crystal, system, method, remark, ⁷¹Ga C_Q [MHz]
amorphous InGaZnO4 (cooled at 3 K/ps), "Ga atom (bonded to 4 O; 3.22 Å from the defect) at an O vacancy (charge 0; the missing O was bonded to 2 Ga and 1 Zn; nearest metals Zn at 1.4 Å, Ga at 1.6 Å, Ga at 2.6 Å, Ga at 3.2 Å and Zn at 3.5 Å)", HSE06 on r2SCAN geometries, "such values missed their lab check; a learned potential made the glass; the sign means little, as η is near 1", 13.9